Computed values

crystal  space group  method  result  experiment
orthorhombic Be₅CuHf₃  Cmc2₁, no. 36  r2SCAN  theoretical density 8.84 g/cc; cohesive energy 4.83 eV per atom; electronic density of states at the Fermi level N(EF) 0.573 per eV per atom  -
2H-NbTe₂  -  rev-vdW-DF2  theoretical density 7.36 g/cc; decomposition energy (negative if stable) 19 meV/atom; electronic density of states at the Fermi level N(EF) 0.90 per eV per atom  NbTe2 (hexagonal): density = 7.6 g/cm³ (298 K)
Ir23Ge3O3  P-1  r2SCAN  theoretical density 18.51 g/cc; decomposition energy (negative if stable) 98 meV/atom; cohesive energy 6.56 eV per atom; electronic density of states at the Fermi level N(EF) 0.69 per eV per atom  -
tetragonal Cs₂F₁₀K₂Ni₃  I4/mmm, no. 139  r2SCAN+rVV10  theoretical density 4.72 g/cc; decomposition energy (negative if stable) 6 meV/atom; cohesive energy 4.29 eV per atom  -
hexagonal B₅Hf₂PbZr  P6̄m2, no. 187  r2SCAN  theoretical density 10.39 g/cc; decomposition energy (negative if stable) 44 meV/atom; cohesive energy 6.69 eV per atom; electronic density of states at the Fermi level N(EF) 0.23 per eV per atom  -
tetragonal InKN₂Ni₅  P4/mmm, no. 123  r2SCAN  theoretical density 6.19 g/cc; decomposition energy (negative if stable) 62 meV/atom; cohesive energy 4.07 eV per atom; electronic density of states at the Fermi level N(EF) 0.54 per eV per atom  -
rhombohedral AuC₁₈Si₁₇Ta₃₆  R3m, no. 160  r2SCAN  theoretical density 12.39 g/cc; decomposition energy (negative if stable) 82 meV/atom; cohesive energy 7.59 eV per atom; electronic density of states at the Fermi level N(EF) 0.30 per eV per atom  -
orthorhombic Co₂FeSi₃  P2₁2₁2₁, no. 19  r2SCAN  theoretical density 6.69 g/cc; decomposition energy (negative if stable) 4 meV/atom; cohesive energy 5.11 eV per atom; electronic density of states at the Fermi level N(EF) 0.18 per eV per atom  -
hexagonal LiO₂Ta  P6₃/mmc, no. 194  r2SCAN  theoretical density 9.63 g/cc; decomposition energy (negative if stable) -28 meV/atom; cohesive energy 6.39 eV per atom  -
monoclinic Nb₂O₁₀Sr₅  C2, no. 5  r2SCAN+rVV10  theoretical density 5.26 g/cc; decomposition energy (negative if stable) 25 meV/atom; cohesive energy 6.24 eV per atom  -
orthorhombic HfN₄W₂  Pnnm, no. 58  r2SCAN  theoretical density 12.65 g/cc; cohesive energy 7.02 eV per atom; electronic density of states at the Fermi level N(EF) 0.02 per eV per atom  -
monoclinic I₄Nb₃Se₈  P2/m, no. 10  r2SCAN+rVV10  theoretical density 5.16 g/cc; decomposition energy (negative if stable) 40 meV/atom; cohesive energy 3.82 eV per atom  -
hexagonal Hf₂Ni₁₂P₇  P6̄, no. 174  r2SCAN  theoretical density 8.66 g/cc; decomposition energy (negative if stable) -18 meV/atom; cohesive energy 5.13 eV per atom; electronic density of states at the Fermi level N(EF) 0.33 per eV per atom  -
tetragonal Al₇Hf₂NaSi  P4/nmm, no. 129  r2SCAN  theoretical density 5.04 g/cc; decomposition energy (negative if stable) 79 meV/atom; cohesive energy 4.25 eV per atom; electronic density of states at the Fermi level N(EF) 0.42 per eV per atom  -
triclinic K₁₄O₂₄Pb₁₇  P1, no. 1  r2SCAN  theoretical density 6.12 g/cc; decomposition energy (negative if stable) 26 meV/atom; cohesive energy 3.68 eV per atom  -
hexagonal GeSrZn  P6₃/mmc, no. 194  r2SCAN  theoretical density 5.08 g/cc; decomposition energy (negative if stable) 15 meV/atom; cohesive energy 3.00 eV per atom; electronic density of states at the Fermi level N(EF) 0.23 per eV per atom  -
monoclinic Hf₃Lu₄S₁₂  C2/m, no. 12  r2SCAN+D4  theoretical density 6.06 g/cc; decomposition energy (negative if stable) 45 meV/atom  -
orthorhombic In₂SSe  Pmn2₁, no. 31  r2SCAN+rVV10  theoretical density 5.60 g/cc; decomposition energy (negative if stable) 15 meV/atom; cohesive energy 3.42 eV per atom  -
orthorhombic Co₄Ge₂Si₂Zr₃  Immm, no. 71  r2SCAN  theoretical density 7.39 g/cc; decomposition energy (negative if stable) -11 meV/atom; cohesive energy 5.55 eV per atom; electronic density of states at the Fermi level N(EF) 0.41 per eV per atom  -
triclinic Ir₂Ni₃₇O₄₀  P1̄, no. 2  r2SCAN+U  theoretical density 7.19 g/cc; decomposition energy (negative if stable) 51 meV/atom  -
trigonal As₃Sc₄Se  P3̄m1, no. 164  r2SCAN  theoretical density 4.82 g/cc; decomposition energy (negative if stable) 58 meV/atom; cohesive energy 5.05 eV per atom; electronic density of states at the Fermi level N(EF) 0.36 per eV per atom  -
Ba4CaGa2Bi  I4/mcm  r2SCAN  theoretical density 4.88 g/cc; decomposition energy (negative if stable) 19 meV/atom; cohesive energy 2.90 eV per atom; electronic density of states at the Fermi level N(EF) 0.38 per eV per atom  -
cubic InIrMgNi  F4̄3m, no. 216  PBEsol  theoretical density 10.77 g/cc; electronic density of states at the Fermi level N(EF) 0.52 per eV per atom  -
monoclinic CuGaTe₄Zn₂  Pc, no. 7  r2SCAN  theoretical density 5.75 g/cc; decomposition energy (negative if stable) 13 meV/atom; cohesive energy 2.79 eV per atom  -
monoclinic CsCu₂LiO₁₂Si₄  C2/m, no. 12  r2SCAN+U  theoretical density 3.74 g/cc; decomposition energy (negative if stable) 33 meV/atom  -
tetragonal BRe₂  I4/mcm, no. 140  r2SCAN  theoretical density 18.46 g/cc; cohesive energy 7.29 eV per atom; electronic density of states at the Fermi level N(EF) 0.374 per eV per atom  -
CaCu4P2  P42/mnm  PBEsol  theoretical density 6.12 g/cc; decomposition energy (negative if stable) -28 meV/atom; electronic density of states at the Fermi level N(EF) 0.20 per eV per atom  -
orthorhombic ClF₂In  C222₁, no. 20  r2SCAN+rVV10  theoretical density 4.64 g/cc; decomposition energy (negative if stable) 25 meV/atom; cohesive energy 3.76 eV per atom  -
tetragonal CaLi₂O₄Si  I4̄2m, no. 121  r2SCAN  theoretical density 2.97 g/cc; decomposition energy (negative if stable) -19 meV/atom; cohesive energy 5.57 eV per atom  -
triclinic O₈₄PbS₁₂Te₂₃  P1, no. 1  r2SCAN+rVV10  theoretical density 4.73 g/cc; decomposition energy (negative if stable) 20 meV/atom; cohesive energy 4.04 eV per atom  -
CaLa2AlBr3  P4/mmm  r2SCAN+rVV10  theoretical density 4.24 g/cc; cohesive energy 4.17 eV per atom; electronic density of states at the Fermi level N(EF) 0.193 per eV per atom  -
monoclinic AlBe₂N₅Si₂  P2₁, no. 4  r2SCAN  theoretical density 3.25 g/cc; decomposition energy (negative if stable) 37 meV/atom; cohesive energy 5.86 eV per atom  -